formula; system; functional; remark; result
polar orthorhombic (Pca21) HfO2 with Ca on 6.25% of the cation sites and W on 6.25% of the cation sites; stress-free, one quasi-random Hf28Ca2W2O64 cell, single domain, axis 1 the long one and 3 along the polarization as counted from fluorite; r2SCAN; not checked against measurements; "piezoelectric coefficient d33 -1.7 pm/V; piezoelectric coefficient d31 -5.9 pm/V; piezoelectric coefficient d32 -1.6 pm/V; piezoelectric coefficient d15 -4.1 pm/V; piezoelectric coefficient d24 7.1 pm/V; d33,f (clamped film, along c) -3.70 pm/V"
Ca/Ta co-substituted Pca2₁ ZrO₂ (Ca on 6.25% of cation sites, Ta on 12.5% of cation sites); stress-free, one quasi-random Zr26Ta4Ca2O64 cell, single domain, axis 1 the long one and 3 along the polarization as counted from fluorite; LDA; not checked against measurements; "piezoelectric coefficient d33 -2.2 pm/V; piezoelectric coefficient d31 -1.1 pm/V; piezoelectric coefficient d32 -2.9 pm/V; piezoelectric coefficient d15 -0.8 pm/V; piezoelectric coefficient d24 11.5 pm/V; d33,f (clamped film, along c) -3.67 pm/V"
wurtzite GaN with Be on 4.17% of the cation sites and Hf on 4.17% of the cation sites; stress-free, one quasi-random Ga44Be2Hf2N48 cell, single domain; r2SCAN+rVV10; this method missed its lab check; "piezoelectric coefficient d33 3.0 pm/V; piezoelectric coefficient d31 -1.5 pm/V; piezoelectric coefficient d15 -3.1 pm/V; d33,f (clamped film, along c) 2.21 pm/V"
Sr/Ta co-substituted Pca2₁ Hf₀.₅Zr₀.₅O₂ (Sr on 6.25% of cation sites, Ta on 12.5% of cation sites); stress-free, one quasi-random Hf13Zr13Ta4Sr2O64 cell, single domain, axis 1 the long one and 3 along the polarization as counted from fluorite; PBEsol; not checked against measurements; "piezoelectric coefficient d33 -0.7 pm/V; piezoelectric coefficient d31 -4.0 pm/V; piezoelectric coefficient d32 -3.4 pm/V; piezoelectric coefficient d15 -2.0 pm/V; piezoelectric coefficient d24 13.0 pm/V; d33,f (clamped film, along c) -3.02 pm/V"